Calculated properties

monoclinic BiPSe4 (C2/c)
functional: r²SCAN+rVV10
E_form: -0.12 eV atom⁻¹

monoclinic LiCm2OsO6 (P21/c)
functional: DFT-r2SCAN
E_form: -2.59 eV atom⁻¹

SO3 (Ama2)
functional: r²SCAN+rVV10
E_form: -1.13 eV atom⁻¹
measured: SO3 (I, β): formation enthalpy -1.1777 eV/atom (298 K)

hexagonal intermetallic YCuSn (P63mc)
functional: DFT-r2SCAN
E_form: -0.67 eV atom⁻¹

hexagonal Zr4SiC2As (P-6m2)
functional: DFT-r2SCAN
E_form: -0.98 eV atom⁻¹

tetragonal intermetallic Zr5NiZn4 (P4/mmm)
functional: DFT-r2SCAN
E_form: -0.31 eV atom⁻¹

triclinic lead hafnium niobium oxide (Pb4Hf2Nb2O13) (P1)
functional: DFT-r2SCAN
E_form: -2.59 eV atom⁻¹

YScNi (C2/m)
functional: DFT-r2SCAN
E_form: -0.26 eV atom⁻¹